According to GGA-PBE, wurtzite BeTe in P63mc has a calculated smallest direct gap of 3.395 eV. Measurements on BeTe (F-43m) find a smallest direct gap of 4.1 eV (298 K).